At the optB88-vdW//rev-vdW-DF2 level, the reaction CH2OH* → HCHO* + H* on Mo(321) (remark: the same calculation in rev-vdW-DF2 missed its lab check) shows a reaction barrier measured from the adsorbed reactant of 0.61 eV.
At the r²SCAN+rVV10//rev-vdW-DF2 level, the reaction cyclo[C(CHC)CHCHCHCH]* → CHCHCHCHCCHC* on Ni(111) (remark: the same calculation in rev-vdW-DF2 missed its lab check) shows a reaction barrier measured from the adsorbed reactant of 0.95 eV.
At the rev-vdW-DF2 level, formation of cyclo[CH$_2$CHCHCHCH$_2$CHCHCH]* and H* from cyclo[CH$_2$CH$_2$CHCHCH$_2$CHCHCH]* on the Rh(111) facet (remark: this method missed its lab check) shows a reaction barrier measured from the adsorbed reactant of 0.40 eV.
At the RPBE//rev-vdW-DF2 level, the reaction Si2H6* → SiH3SiH2* + H* on Ru/Si-terminated CsCl-type RuSi(110) (remark: an adsorbate has partly split; it probably has a faster way to split) shows a reaction barrier measured from the adsorbed reactant of 0.57 eV.
According to optB88-vdW//rev-vdW-DF2, CH$_2$NH$_2$(ads) → CH$_2$NH(ads) + H(ads) on Si-terminated C54-phase TiSi$_2$(111) (remark: the same calculation in rev-vdW-DF2 missed its lab check) has a reaction barrier measured from the adsorbed reactant of 0.97 eV.
At the rev-vdW-DF2 level, the reaction Al(acac)Cl* → AlCl* + acac* on Al-terminated θ-CuAl2(001) (acac: acetylacetonate) (remark: this method missed its lab check; the surface itself rearranges; DFT didn't follow the whole path) shows a reaction barrier measured from the adsorbed reactant of 0.74 eV.
At the optB88-vdW//rev-vdW-DF2 level, formation of cyclo[C(O)CH$_2$CHCHCHCHCHCH]* and H* from cyclo[C(O)CH$_2$CHCHCHCHCH$_2$CH]* on the Cu(111) facet (remark: the same calculation in rev-vdW-DF2 missed its lab check) shows a reaction barrier measured from the adsorbed reactant of 0.97 eV.
According to r²SCAN+rVV10//rev-vdW-DF2, PH* → H* + P* on Al-terminated RuAl(100) (remark: the same calculation in rev-vdW-DF2 missed its lab check) has a reaction barrier measured from the adsorbed reactant of 0.23 eV.